When gaseous Se(NHMe)2 (name: bis(methylamido)selenium) is calculated with B2GP-PLYP-D3(BJ)//ωB97X-D3(BJ) (remark: not checked against measurements), the vertical IE is 8.52 eV and the first adiabatic ionization energy is 7.56 eV.
We ran DFT-LDA on layered hexagonal phase of AlN containing zinc at 25% and tungsten at 8.33% of the cation sites, constrained to stay flat (relaxed lattice parameters and positions (zero stress), one Al32Zn12W4N48 SQS, no configurational averaging) (remark: not checked against measurements; an electronic state is unsure; a structure has almost no gap, so the k-mesh may be too coarse) and found that its ΔE vs. wurtzite (B4) is 173.7 meV per formula unit.
When an ordered monolayer of the silanetriol C11H24O3Si (O-H* + R-Si(OH)3 → O-Si(OH)2R* + H2O, R = undec-10-enyl) on α-quartz SiO2(0001) with a surface concentration of geminal silanols of 9.7 × 10¹⁴ cm⁻² (packing density 3.25 molecules/nm², 2 per supercell) is calculated with r2SCAN+rVV10 on rev-vdW-DF2 geometries (remark: this kind of calculation missed its lab check; such changes were mostly too negative; the silanes aren't cross-linked; includes a rearrangement of the surface), the ΔWF upon coating (vacuum-level offset, band bending not included) is -0.54 eV.
When carbon in an interstitial position (C_i) in sapphire (Al2O3) (net magnetization 1 μB (q = -1), 0 μB (q = -2)) is calculated with r2SCAN meta-GGA (remark: this method missed its lab check), the trap level Et − Ev (-/2-) is 4.70 eV and the trap depth Ec − Et (-/2-) is 2.45 eV.
When an isolated slab with 6 metal-atom layers built from bulk P42/nmc HfO2 in the (110) orientation (indexed with a = 3.6 Å, b = 3.6 Å, c = 5.2 Å, coverage of 3 H2O per 26 Å² on each surface) is calculated with HSE06 on r2SCAN+rVV10 geometries (remark: not checked against measurements; some molecules are loosely bound and turn easily; the bare film was held to its symmetry; sensitive to the arrangement of H), the ionisation energy change ΔIE from the bare film (bulk band-edge reference, two-face average) is -2.25 eV.
When a free-standing (001) slab of polar orthorhombic (Pca21) HfO2 with 6 cation layers (polar axis c, 1×2 cell, with 2 × (OH⁻ added on the positive face and H⁺ added on the negative face), doped with 1 Ta for Hf and 1 N for O per 52 Å² cell, dopants in the outermost cation layer at the polarization's positive face) is calculated with LDA on r2SCAN+rVV10 geometries (remark: not checked against measurements; includes a lasting rearrangement of the host; sensitive to the arrangement of H), the vacuum-level step change ΔΔE_vac (doped minus undoped, positive minus negative side of the polarisation) is -0.55 eV.
We ran ωB97M-V//ωB97X-D3(BJ) on the gas-phase dissociation WO2(OMe)⁺ → WO(OMe)⁺ + O (remark: not checked against measurements; a ground state's spin is unsure) and found that its 0 K dissociation energy is 6.03 eV.
When the vacancy–nitrogen complex (V_Zn–N_O) in wurtzite ZnO (No. 186) (charge 0, spin 1/2, about C1 symmetry, nucleus: Zn with 4 O at 1.93 to 2.07 Å, 2.9 Å from the atom with the most spin) is calculated with PBEsol on HSE06 geometries (remark: this charge is never the stable one), the ⁶⁷Zn quadrupolar coupling constant CQ is 23.7 MHz and the local spin population from Voronoi analysis is 0.005 electrons.
When aqueous-phase HF attack on a GeH2(GeH3)–H cluster representing germanium with cleavage of the Ge–H bond (reactants plus 3 explicit H2O, etchant conc. 1 M, direct non-adduct route) is calculated with ωB97M-V/SMD//B3LYP-D4 (remark: this method missed its lab check; ωB97M-V's barriers for Ge and SiGe are far above those from measured etch rates), the ΔG‡(25 °C, largest rise from reactants or any earlier minimum) is 145.2 kJ mol⁻¹, the lg(k/s⁻¹) per bond from Eyring theory at 25 °C and c(etchant) = 1 mol/L is -12.6 and the log10 of the dilute-limit bimolecular TST rate constant per bond in M⁻¹ s⁻¹ at 25 °C is -12.6.
We ran ωB97X-D3(BJ) on gaseous Sn(GeH3)Cl3⁻ (doublet, anion of: trichloro(germyl)tin) and found that its q_Hirshfeld(Sn) is 0.24 e, its Hirshfeld charge on the germyl ligand is -0.16 e, its least positive chlorine partial atomic charge (Hirshfeld) is -0.39 e, its most positive Cl net atomic charge by Hirshfeld partitioning is -0.31 e, its spin population (Hirshfeld) of the tin atom is 0.48 and its Hirshfeld spin population on the germyl ligand is 0.11.
When the aqueous species In(C3H4N2)2(H2O)4³⁺ (octahedral, singlet, ligand bound by 2 ring N, protonated at ring N ×2; ligand, in any protonation state: pyrazole) is calculated with ωB97M-V/SMD//B3LYP-D4 with 12 explicit outer waters, the sum of IAO charges on the outer-shell water molecules is 0.71 e.
When SiH2I2 adsorbed at the bare (100) face of cubic TaN, distorted (undissociated, 0.65 molecules/nm²) is calculated with r2SCAN+rVV10 (remark: the thin slab distorts; the surface is metastable, as it has a lower form; at best metastable, as a reacted form is lower in r2SCAN+rVV10), the E_def(surface) is 0.64 eV, the adsorbate contribution to the deformation energy is 2.57 eV, the interaction energy of the deformed adsorbate and surface is -5.92 eV, the dispersion component of the adsorption energy from the nonlocal correlation functional is -0.58 eV, the change in vibrational zero-point energy (ZPE) due to adsorption is 0.02 eV and the largest harmonic wavenumber of the adsorbed species is 2264 cm⁻¹.
When the gas-phase dissociation ZnEt2(thf) → ZnEt(thf) + C2H5 (thf: tetrahydrofuran) is calculated with ωB97M-V//ωB97X-D3(BJ) (remark: not checked against measurements), the bond dissociation energy D_0 is 2.94 eV.
When the surface reaction CH2CH(ads) + O(ads) → C2H2(ads) + OH(ads) on Rh(111) is calculated with optB88-vdW//rev-vdW-DF2 (remark: not checked against measurements), the ΔE_rxn (species adsorbed separately) is -0.11 eV.
When the reaction SiCl4(g) → SiCl3* + Cl* (dissociative adsorption) at two neighbouring atoms of a step's edge (bare Si and bare Si) on otherwise H-terminated 4H-SiC(000-1) with bilayer steps (lateral cell area of 2.62 nm²) is calculated with RPBE//r2SCAN+rVV10 (remark: r2SCAN+rVV10 missed its lab check on barriers; a spin crossing wasn't calculated; a structure isn't fully relaxed; its electronic state is in doubt), the saddle-point energy relative to the separated reactants is 0.76 eV.
We ran transition-state theory on optB88-vdW//r2SCAN+rVV10 on the reaction Hf(NEtMe)4 → C12H31HfN4* + H* (by C-H scission; Hf(NEtMe)4 = tetrakis(ethylmethylamido)hafnium) at a full inhibitor layer of 3-hexyne (bound by hexyne → C6H9* + ½ H2; 3.2 per nm²), less one molecule per cell, on bare (0001) face of ruthenium (1.57 nm² slab cell, gas phase at 10 Pa) (remark: not checked against measurements; an unconfirmed saddle; with estimated vibrations) and found that its Arrhenius activation energy of the reaction from the adsorbed state at 250 °C is 0.80 eV, its decadic logarithm of the rate coefficient in s⁻¹ for reaction out of the adsorbed state at 250 °C is 2.1 and its log10 of the reaction probability per surface collision at 250 °C is -10.5.
When randomly placed Fe vacancies in FeSi2 (P4/mmm) (6.2 per 100 lattice sites, or 19% of the Fe sites) is calculated with GGA-PBEsol, the typical nearest-neighbour Fe–Fe separation is 2.64 Å, the typical interatomic distance from iron to the closest silicon atom is 2.32 Å and the typical nearest-neighbour Si–Si separation is 2.35 Å.
When a C atom (in CH3; bonded to 3 H, and to Si and Ti of the surface) of reacted GaMe3 (split into C2H6Ga (on Si and Ti) and CH3 (on Si and Ti)) on clean (001) face of TiSi2 in the C54 structure (adsorbate coverage of 0.64 per nm²) is calculated with r2SCAN ΔSCF on r2SCAN+rVV10 geometries (remark: its lab check passed, but had no case like this; the thin slab distorts; the surface is metastable, as it has a lower form; other products may be lower), the C 1s BE (vs. EF, one-point calibration to experiment) is 284.42 eV.
We ran r2SCAN with HSE06 band edges on titanium in an interstitial position (Ti_i) in alpha-GaN (remark: a lower state may be missing; less sure for a partly filled d or f shell; the host's gap may be too narrow) and found that its trap level Et − Ev (2+/+) is 3.03 eV and its trap depth Ec − Et (2+/+) is 0.18 eV.
When the gas-phase ion-pair formation e⁻ + MePO3H2 → PO(OH)2⁻ + CH3⁺ + e⁻ (parent molecule: methylphosphonic acid) is calculated with ωB97M-V//ωB97X-D3(BJ) (remark: not checked against measurements), the reaction threshold energy from thermochemistry at 0 K is 11.28 eV.
We ran HSE06 ΔSCF on r2SCAN+rVV10 geometries on a C atom (bonded to 3 H and C; one of 4 alike) of gaseous diisopropylamine (HNiPr2) (free gas-phase molecule) and found that its C 1s CEBE (vs. vacuum, calibrated to one measured line) is 290.34 eV and its C 1s BE shift from C with 4 bonded H neighbors in CH4 vapor is -0.50 eV.
We ran transition-state theory on optB88-vdW//r2SCAN+rVV10 on (3-aminopropyl)triethoxysilane adsorbed on clean (100) surface of TiN (slab cell with a surface area of 1.16 nm²) (remark: not checked against measurements; crowded by its periodic images) and found that its Arrhenius activation energy Ea,des for desorption of the intact molecule, T = 250 °C is 2.73 eV, its lg(k_des/s⁻¹), molecular desorption, T = 150 °C is -9.7, its lg(k_des/s⁻¹), molecular desorption, T = 250 °C is -3.5, its lg(k_des/s⁻¹), molecular desorption, T = 350 °C is 0.7 and its lg(k_des/s⁻¹), molecular desorption, T = 450 °C is 3.7.
When an isolated neutral As–Sn atom pair (collision: head-on, energy: CM frame, electronic state: lowest found) is calculated with scalar-relativistic Hartree-Fock (remark: not checked against measurements), the minimum internuclear distance at a collision energy of 1000 eV is 0.657 Å and the minimum internuclear distance at a collision energy of 3000 eV is 0.4666 Å.
When the oxygen–germanium complex (O_i–Ge_Si) in diamond cubic Si (No. 227) (defect charge 0, near-Cs geometry, strictly C1) is calculated with HSE06 at r2SCAN's lattice, the ⟨d(O–Si)⟩ (defect O, 2 neighbors, 64-site cell, 1 k-point) is 1.613 Å.